Computed values

FeNa3O3 [No. 9] by r²SCAN+U => gap slope with pressure 39.2 meV/GPa, theoretical gap slope with log volume -2.33 eV, theoretical least direct gap slope with log volume -2.46 eV, log moment slope with log volume 0.04, hydrostatic bulk modulus 59.5 GPa